L21 Co<sub>2</sub>FeAl(100) on top of zinc-blende ZnTe(100) by r2SCAN+rVV10 with HSE06 band edges (remark: this method failed a lab check: a barrier's change between two metals on one substrate) -> barrier height Φ<sub>Bn</sub> 1.52 eV, barrier height Φ<sub>Bp</sub> 0.51 eV
ZrSi2-type HfGe<sub>2</sub>(010) on top of cubic GaSb(100) by r2SCAN+rVV10 with HSE06 band edges (remark: this method failed a lab check: a barrier's change between two metals on one substrate) -> barrier height Φ<sub>Bn</sub> 0.41 eV, barrier height Φ<sub>Bp</sub> 0.20 eV
ZrRuSi/AlGaSb<sub>2</sub>(001) Schottky contact by r2SCAN with HSE06 band edges (remark: this method failed its lab check) -> barrier height Φ<sub>Bn</sub> 0.66 eV, barrier height Φ<sub>Bp</sub> 0.19 eV
β-Ta<sub>2</sub>N(10-10) on top of columbite MgNb<sub>2</sub>O<sub>6</sub>(110) by r2SCAN+rVV10 with HSE06 band edges (remark: this method failed a lab check: a barrier's change between two metals on one substrate) -> barrier height Φ<sub>Bn</sub> 0.62 eV, barrier height Φ<sub>Bp</sub> 4.56 eV
β-Ta<sub>2</sub>N(10-10) on top of orthorhombic AlInN<sub>2</sub>(010) [wurtzite (10-10)] by r2SCAN+rVV10 with HSE06 band edges (remark: this method failed a lab check: a barrier's change between two metals on one substrate) -> barrier height Φ<sub>Bn</sub> -0.02 eV, barrier height Φ<sub>Bp</sub> 2.53 eV
Ga_Ge at the NiGe(212)/Ge(001) interface, 1.55×10¹⁴ per cm² by r2SCAN (remark: the Fermi level reaches a band edge; an idealized interface; this method failed its lab check) -> electron Schottky barrier height 0.36 eV, φ<sub>B</sub>,p 0.00 eV
NbN/Ga<sub>2</sub>AsSb(001) Schottky contact by r2SCAN with HSE06 band edges (remark: this method failed a lab check: a barrier's change between two contacts on one III–V crystal; this method failed a lab check: a barrier's change between two nitrides or other such compounds on Si or Ge) -> barrier height Φ<sub>Bn</sub> 0.51 eV, barrier height Φ<sub>Bp</sub> -0.10 eV
Tl(0001) on Li2O(111) (antifluorite structure) by r2SCAN+rVV10 with HSE06 band edges -> barrier height Φ<sub>Bn</sub> 4.83 eV